Computed values

Calculations on polar orthorhombic (Pca21) Hf0.5Zr0.5O2 ((101)-oriented film at +2% epitaxial strain, biaxial, one Hf16Zr16O64 special quasirandom structure, uniform switching through the t-phase) with r²SCAN+rVV10 (remark: not checked against measurements; the tetragonal structure is distorted) yield a switching barrier of 43.4 meV per formula unit, a spontaneous polarization (half the charge switched along c) of 48.1 μC/cm² and a spontaneous polarization (normal to the film) of 34.0 μC/cm².
Calculations on polar orthorhombic (Pca21) Hf0.25Zr0.75O2 with Mg on 6.25% of the cation sites and compensating vacancies on 3.12% of the O sites (stress-free, one quasi-random Zr23Hf7Mg2O62 cell, uniform polarization reversal with the polar and spacer layers swapping roles) with HSE06 on r²SCAN+rVV10 geometries (remark: not checked against measurements) yield a switching barrier of 46.1 meV per formula unit.